Calculated properties

DD-PBE0 on HSE06 geometries run on monoclinic zirconia, substitutional Ti on the Zr site (Ti_Zr), charge +2, spin 1, about C1 symmetry, nucleus: Zr with 7 O at 2.02 to 2.33 Å, 2.33 Å from the atom with the most spin (remark: hardly checked against measurements for such a metal; a lower, rearranged state exists; the isotropic part lacks core polarization) finished: ⁹¹Zr dipolar hyperfine term T (A∥ = a_iso + 2T) = -0.18 MHz
DD-PBE0 run on interstitial O in amorphous Ga-Zn oxide (Ga:Zn = 1:2), at a site where it rests at charge 0 as a peroxide ion, with O bonded to Zn at 1.97 Å, Ga at 2.21 Å, Zn at 2.24 Å, and O bonded to Zn at 1.93 Å, Zn at 2.00 Å (remark: a learned potential made the glass; not checked against measurements, and a related check on crystals missed; a single hole may be bound too weakly; one site in one model) finished: (0/−) defect level below the bottom of the conduction band = 1.26 eV, (0/−) defect level above the top of the valence band = 2.72 eV
rev-vdW-DF2 with HSE06 band edges run on zinc-blende GeSi in F-43m, cubic, Pt at an interstitial site (Pt_i), with the pure elements as reservoirs (remark: a lower state may be missing; not checked against measurements) finished: ΔH_f (E_F = E_VBM + E_g/2) = 1.55 eV, preferred defect charge q with the electron chemical potential at mid-gap = 0.00 e
r2SCAN+rVV10//rev-vdW-DF2 run on the reaction SiH2Br2* → SiHBr2* + H* on Si-terminated TaSi2(10-12) (remark: the same calculation in rev-vdW-DF2 missed its lab check; it probably has a faster way to split) finished: E_TS − E_IS, with the adsorbed reactant as initial state = 0.03 eV, apparent activation barrier, referenced to the gas-phase reactant = -0.97 eV
HSE06 run on gallium nitride, defect pair of a N vacancy and H at an interstitial site (V_N–H_i), charge +1, spin 1/2, about Cs symmetry, nucleus: N with 4 Ga at 1.92 to 1.95 Å, 1.92 Å from the atom with the most spin, mean of 4 alike (remark: this charge is never the stable one) finished: smallest-magnitude principal value of the ¹⁴N hyperfine tensor = 16.7 MHz, ¹⁴N principal hyperfine coupling constant (middle by magnitude) = 16.9 MHz, principal ¹⁴N hyperfine coupling constant of largest magnitude = 24.7 MHz, core polarisation term of the ¹⁴N isotropic HFCC = -2.30 MHz
harmonic transition-state theory on r2SCAN+rVV10//rev-vdW-DF2 run on splitting of surface-bound HCl into chlorine and hydrogen adatoms on the (111) face of iridium precovered with 5.8 oxygen atoms per square nanometer, 1.03 nm² cell (remark: the same calculation in rev-vdW-DF2 missed its lab check on clean surfaces' barriers; any barrier to entering the layer is left out) finished: log10 γ (reaction probability per gas-phase collision with the surface, no blocking by the layer, 300 °C) = 0.0
r2SCAN+rVV10 run on free-standing rutile (P42/mnm) TiO2(110) slab with 4 cation layers, 2×1 cell, with 2 H2O taken up on each face per 38 Å² cell (remark: the same calculation in HSE06 missed its lab check; sensitive to the arrangement of H; the k-mesh can miss a band edge) finished: ionisation potential from the bulk valence band maximum averaged over the two faces = 6.18 eV
RPBE ΔSCF on r2SCAN+rVV10 geometries run on bare (110)-oriented molybdenum surface, C atom (in CH3; bonded to 3 H, and to 3 Mo of the surface; one of 3 alike) of the adsorbed product of the step AlMe* → Al* + Me* (earlier: AlMe3 monomer dissociates at its bond to Me, then the fragment gives Me to the face), coverage 0.89 per nm² (remark: its lab check passed, but had no case like this; the product may have lower forms) finished: C 1s core-level binding energy relative to E_F (calibrated against one experimental peak) = 284.30 eV
transition-state theory on r2SCAN+rVV10 run on methyl-terminated amorphous SiO2 with residual OH (2.8 Si-CH3 and 1.4 OH per nm²), a model of SiOCH, PCl3 adsorbed, 1.45 nm² cell (remark: not checked against measurements; one patch of a glass that a learned potential made; the slab may have a lower form) finished: k_B T² d ln k_des/dT for molecular desorption at 250 °C = 0.39 eV, log10 of the frequency factor for molecular desorption in s⁻¹ at 250 °C = 16.1, log10 k_des (k_des in s⁻¹) for desorption of the intact molecule at 150 °C = 11.4, log10 k_des (k_des in s⁻¹) for desorption of the intact molecule at 250 °C = 12.3, log10 k_des (k_des in s⁻¹) for desorption of the intact molecule at 350 °C = 12.9
r2SCAN run on a-InGaZnO (In:Ga:Zn = 1:4:1), O atom (bonded to 1 In and 2 Ga; 2.55 Å from the defect) at an O vacancy holding one H (charge -1; as H on metal; the missing O was bonded to 3 Ga; nearest metals Ga at 1.8 Å, Ga at 2.2 Å, Ga at 2.4 Å, Ga at 2.8 Å and Zn at 3.2 Å) (remark: such values missed their lab check; a learned potential made the glass; it may ionize in a larger cell; metals trap two of the electrons, and in HSE06 such forms are almost never as stable as charge +1) finished: ¹⁷O QCC (C_Q) = 6.48 MHz, asymmetry parameter η of the electric field gradient tensor = 0.36
r2SCAN+rVV10 run on bare (010) surface of NiSi (space group Pnma, b < a and b < c), C atom (bonded to 2 O and C, and to Si of the surface) of intact adsorbed CF3COOH, coverage 0.89 per nm² (remark: the thin slab distorts; the surface is metastable, as it has a lower form; at best metastable, as a reacted form is lower) finished: shortest C–O bond = 1.38 Å, C-O bond length (max) = 1.45 Å, carbon–carbon bond length = 1.53 Å, length of the C-Si bond to the substrate = 2.00 Å, vertical offset Δz from the highest non-H atom of the pre-adsorption surface = 1.7 Å
r2SCAN run on w-GaN:In with In at 33.3% of cation sites, (0001) film at +2% biaxial strain, one quasi-random Ga32In16N48 cell, single domain (remark: not checked against measurements) finished: elastic stiffness coefficient c11 (Voigt notation) = 273 GPa, elastic stiffness coefficient c12 (Voigt notation) = 98 GPa, elastic stiffness coefficient c13 (Voigt notation) = 89 GPa, elastic stiffness coefficient c33 (Voigt notation) = 287 GPa, elastic stiffness coefficient c44 (Voigt notation) = 80 GPa
LC-ωPBE-D3(BJ)/SMD//B3LYP-D4 run on NH3-mediated hydrolytic cleavage of the Si–Si bond of the silicon model cluster Si(SiH3)(OH)2-SiH3 in water, 3 further explicit waters, etchant at 1 mol/L, associative path (remark: this method missed its lab check; in ωB97M-V/SMD it lies below a neighboring minimum, so is no barrier from that side) finished: free energy of the second transition state (Si–Si bond breaking with hydrogen transfer) with respect to the isolated reactants at 25 °C = 52.5 kJ/mol
rev-vdW-DF2 run on reaction of adsorbed cyclo[CCH2CH2CHCHCH2CH2CH] with adsorbed O to adsorbed cyclo[CCH2CH2CHCHCHCH2CH] and OH on Rh(211) (remark: this method missed its lab check; a lower path, on which other bonds change too, may exist) finished: barrier height from the separately adsorbed reactants = 1.52 eV
r2SCAN+rVV10//rev-vdW-DF2 run on MoOCl3(ads) → MoOCl2(ads) + Cl(ads) on tetragonal MoSi2(110) (Mo/Si termination) (remark: this method puts whole depositions too far uphill) finished: ΔE_r (each adsorbed species calculated separately) = 0.07 eV
r2SCAN+rVV10 run on a-Y2Si2O7, reaction Y-O + H2O → Y-OH + H-O of one molecule with one Y-O bond, at one 2.32 Å bond picked for a low transition state, with the attacked Y bonded to 8 O, and the leaving O to 1 Si and 2 Y at angles of 100° and 163° to the bond (remark: a learned potential made the glass; other bonds change too) finished: zero-point vibrational energy correction for the pre-reactive complex with respect to the separated molecule and glass = 0.13 eV
RPBE//rev-vdW-DF2 run on Al(acac)(CH3)(ads) on Ni(111), acac: acetylacetonate (remark: the same calculation in rev-vdW-DF2 missed its lab check) finished: E_f (vs. Al(s), CH4(g), H2O(g), H2(g)) = 5.55 eV
a collision-limit estimate on CCSD(T)//PBE0-D3(BJ) with Lindemann falloff run on the gas-phase reaction NiI2 → NiI + I (remark: not checked against measurements; the program warned about an electronic state; spin-orbit coupling is treated only roughly) finished: log k upper limit (base 10, k in s⁻¹) at 300 °C and 100 Pa N2 = -9.5
RPBE ΔSCF on r2SCAN+rVV10 geometries run on clean (100)-oriented TiN surface, C atom (bonded to 2 F and C, and to Ti of the surface; one of 2 alike) of intact adsorbed hexafluorobutadiene, coverage 0.86 per nm² (remark: its lab check passed, but had no case like this; partly dissociated, with a bond stretched by over 18%; at best metastable, as a reacted form is lower) finished: C 1s core-level binding energy relative to E_F (calibrated against one experimental peak) = 287.15 eV
rev-vdW-DF2 on r2SCAN+rVV10 geometries run on amorphous SiCN:H with a hydrogen content of 21 at.% (simulation cell Si46N32C26H28), one Ne atom, at one cell's bottleneck, in a ring of 6 Si, 3 C and 3 N atoms, centred 0.69 Å from the nearest atom of the undisturbed glass, closest contact Ne to H 2.15 Å (remark: not checked against measurements; the glass is a bond-switching model; bonds of the glass change) finished: percolation barrier for permeation through the glass, measured from the free gas = 2.04 eV
RPBE//r2SCAN+rVV10 run on Al(110) + 2.2 O/nm² (adsorbed on the bare surface), reaction O(g) → O(surface), 0.90 nm² cell (remark: r2SCAN+rVV10 missed its lab check) finished: mean reaction energy between zero coverage and this coverage = -6.57 eV
RPBE run on C54-titanium disilicide, N diffusing interstitially, path: the lowest for long-range travel along one line (remark: a rival form or path lies close; not checked against measurements) finished: lowest principal value of the elastic dipole difference, saddle point minus orientation-averaged ground state (positive = expansive) = -6.2 eV, intermediate principal value of the saddle-point elastic dipole tensor relative to the orientation-averaged ground state (positive = expansive) = -0.2 eV, largest principal value of the saddle-point elastic dipole tensor relative to the orientationally averaged ground-state dipole tensor (positive for lattice expansion) = 4.9 eV
DD-PBE0 on r2SCAN geometries run on an extra Al atom in hydrogenated amorphous silicon carbide (SiC:H) with 42% H, charge +3, Fermi level at mid-gap, mean over cells' lowest sites (remark: not checked against measurements; the glass is a bond-switching model) finished: incorporation energy relative to an isolated Al atom = 1.94 eV
ωB97M-V//ωB97X-D3(BJ) run on gas-phase ion-pair formation e⁻ + YCl2(SMe) → YCl(SMe)⁺ + Cl⁻ + e⁻ (remark: not checked against measurements) finished: reaction threshold energy from thermochemistry at 0 K = 7.95 eV
r2SCAN run on amorphous InGaZnO4 (cooled at 270 K/ps), 13 O atoms (those within 4 Å of the defect) at interstitial H (charge -1; as H on metal; nearest metals Zn at 1.6 Å, Zn at 1.8 Å, In at 2.7 Å, Zn at 3.2 Å and Zn at 3.6 Å) (remark: not checked against measurements; a learned potential made the glass; the structure isn't a minimum in HSE06; usually not the lowest form at this charge; without the cell's charged background, about 0.2 eV higher per unit of positive charge) finished: average O 1s XPS binding-energy shift (initial-state approximation, referenced to the same atoms without the defect) = -0.22 eV
scalar-relativistic Hartree-Fock run on an isolated pair of neutral F and Lu atoms, lowest electronic state found, spin-unrestricted (remark: unlike r2SCAN's) finished: net number of unpaired electrons at 0.35 Å = 2, net number of unpaired electrons at 0.45 Å = 2, net number of unpaired electrons at 0.5 Å = 2, net number of unpaired electrons at 0.6 Å = 2, net number of unpaired electrons at 0.7 Å = 2
B2GP-PLYP-D3(BJ)//ωB97X-D3(BJ) run on fragmentation of a free MgI molecule into Mg⁺ + I⁻ by inelastic electron scattering (remark: not checked against measurements) finished: reaction threshold energy from thermochemistry at 0 K = 6.61 eV
r2SCAN run on Si dangling bond back-bonded to two Si and one O near the HfO2/Si(001) interface, 0.4 Å into the Si from interface 1, the upper (001) face of Si against HfO2, total charge 0, reaction: Si• + H2O → Si-OH + H (remark: one path at one site in one model; the released atom ends up bonded, not free; not checked against measurements) finished: activation barrier in the forward direction = 1.32 eV, barrier height for the reverse reaction = 1.65 eV, reaction energy = -0.33 eV
HSE06 run on V_O near the m-HfO2(001)/a-SiO2 interface, 0.2 Å into the monoclinic HfO2 from interface 1, at a site bonded to 2 Hf + 1 Si (remark: one site in one model) finished: net spin magnetic moment in charge state 0 = 0.00 μ_B, shortest Si–Hf separation across the vacancy, charge state 0 = 3.00 Å
r2SCAN+rVV10 run on amorphous Si3N4 with surface densities of 4.3 NH2 and 4.3 NH per nm², reaction RuO4 → RuO4* (in which the surface's Si-N bond parts) at a full inhibitor layer of acetic acid (bound by AcOH + NH2* → C2H3O2* + NH3; 4.3 per nm²), 1.16 nm² cell (remark: not checked against measurements; from a constrained structure, not a true saddle; its edge-sharing tetrahedra may be unusually reactive; its electronic state is in doubt; one patch of a glass that a learned potential made; the slab has a lower form) finished: E_TS relative to the separated reactants = 3.45 eV, surface reaction barrier starting from the adsorbed state = 4.12 eV, transition-state destabilization by the inhibitor (positive if raised), inhibited minus uninhibited surface at their respective best sites = 3.05 eV
transition-state theory on r2SCAN+rVV10 run on Si(110) at 1 ML H coverage (one H on every top-layer Si), (dimethylamino)trimethylsilane adsorbed, 1.25 nm² cell, gas at 10 Pa (remark: not checked against measurements) finished: log10(θ) at adsorption-desorption equilibrium for the intact molecule, 250 °C, reactions ignored = -9.4
r2SCAN on r2SCAN+rVV10 geometries run on organosilicate glass (SiCOH) with two methyl groups to three Si (modelled as Si27C18O45H54), reaction Si-O + NH3 → Si-NH2 + H-O of one molecule with one Si-O bond, at one 1.63 Å bond picked for a low transition state, with the attacked Si bonded to 4 O, and the leaving O to 2 Si at an angle of 126° to the bond (remark: the same calculation in r2SCAN+rVV10 missed its lab check on reaction energies; the glass is a bond-switching model) finished: ΔE_r with respect to the isolated gas molecule and the empty glass host (exothermic if < 0) = 0.25 eV